First-principles data

- N dangling bond (backed by two Si) near the interface of SiO2 on Si3N4 (model 2), 5.1 Å into the amorphous Si3N4 from interface 1: TASK (remark: one site in one model; one charge is only metastable; the glass itself may hold the carrier; the same calculation in HSE06 missed its lab check) ε(+1/0) − E_VBM, a-Si3N4 -0.49 eV